Calculated properties

compound  system  functional  remark  E$_{vac}$(with adsorbate) − E$_{vac}$(without adsorbate) [eV]
dimerized Si(100) (2×1) fully covered by OH/H pairs, one per dimer, with the OH groups in line along one side of the row  intact adsorbed InCl3, coverage = 0.85/nm2  r2SCAN on r2SCAN+rVV10 geometries  the surface is metastable, as it has a lower form  0.78
bare Si0.5Ge0.5(100), with buckled dimers (p(2×2))  intact adsorbed O3, coverage 0.82 per nm²  r2SCAN on r2SCAN+rVV10 geometries  one random arrangement of the alloy; at best metastable, as a reacted form is lower  0.52
bare MgO(100)  intact adsorbed SiH2I2, coverage 0.71 per nm²  r2SCAN on r2SCAN+rVV10 geometries  -  1.09
clean m-HfO$_{2}$(001)  intact adsorbed MoF6, coverage = 0.95/nm2  r2SCAN on r2SCAN+rVV10 geometries  the surface is metastable, as it has a lower form; partly dissociated, with a bond stretched by over 18%; at best metastable, as a reacted form is lower; a bond of the surface opens  0.46
am-Al$_{2}$O$_{3}$ with a surface OH concentration of 7.2 per nm²  intact adsorbed trisilylamine, coverage = 0.90/nm2  r2SCAN on r2SCAN+rVV10 geometries  one small patch, and a learned potential made the glass; the surface is metastable, as it has a lower form  0.15
hydroxyl-terminated beta-Ga$_{2}$O$_{3}$ (010) surface carrying 5.8 OH/nm² at terminal sites and 5.8 OH/nm² at bridging sites  reacted HCl (split into Cl (on Ga) and H (on O)), coverage = 0.73/nm2  r2SCAN on r2SCAN+rVV10 geometries  other products may be lower  0.30
hydroxyl-covered wurtzite-type ZnO(0001) bearing 5.6 bridge-bonded OH groups per square nanometer  intact adsorbed hexafluoroacetylacetone (enol), coverage = 0.92/nm2  r2SCAN on r2SCAN+rVV10 geometries  the slab has an unscreened polarization field; a bond of the surface opens  1.78
α-cristobalite SiO$_{2}$(101) slab with single (Q3) silanols at a coverage of 4.9 nm⁻²  adsorbed product of the step O-InMe2* → O-In(CH2)* + CH4 (earlier: InMe3 binds at O-H and loses Me as CH4), coverage = 0.61/nm2  r2SCAN on r2SCAN+rVV10 geometries  the product may have lower forms  0.15
hydroxylated m-ZrO$_{2}$(-111) at a bridging OH coverage of 4.5 nm⁻²  intact adsorbed MeSO3H, coverage = 0.75/nm2  r2SCAN on r2SCAN+rVV10 geometries  at best metastable, as a reacted form is lower; a bond of the surface opens  0.22
(OH + H)/AlN(10-10) (one Al-OH bond per top Al, one N-H bond per top N)  intact adsorbed InMe3, coverage = 1.08/nm2  r2SCAN on r2SCAN+rVV10 geometries  the surface is metastable, as it has a lower form  0.45
hydroxylated anatase TiO$_{2}$ (001) facet with 4.7 singly coordinated OH groups per nm²  adsorbed product of the step O-H* + Zr(NMe2)4 → O-Zr(NMe2)3* + HNMe2, coverage = 0.78/nm2  r2SCAN on r2SCAN+rVV10 geometries  the real surface's full reconstruction is left out; the product may have lower forms  -1.10
Ge(100)-(2×1), with one H on each dimer atom  reacted NF3 (split into F2N (on Ge) and F (on Ge)), coverage 0.78 per nm²  r2SCAN on r2SCAN+rVV10 geometries  other products may be lower  0.57
bare GaAs(110) surface  intact adsorbed N2H4, coverage = 0.74/nm2  r2SCAN on r2SCAN+rVV10 geometries  -  -0.43
hydroxylated hexagonal La2O3(0001), with 10.0 OH per nm²  adsorbed product of the step OH* + H2S → SH* + H2O, coverage 0.83 per nm²  r2SCAN on r2SCAN+rVV10 geometries  one of several forms of this termination; the surface is metastable, as it has a lower form; the product may have lower forms  0.40